DFT results

| formula | symmetry | case | functional | result |
|---|---|---|---|---|
| KSi3As3 | Pbam | - | r²SCAN | volume per atom 25.6 Å³ per atom |
| ordered Mg0.8Cd0.2Te | P3m1, trigonal | (10-10) facet | r2SCAN+rVV10 | specific surface energy 0.41 J/m² |